Formula	Case	Functional	Remark	Ionisation energy [eV]
molybdenum(IV) telluride	isolated sheet, bilayer, 0° twist, Te atop Mo	GGA-PBEsol	doubtful	4.86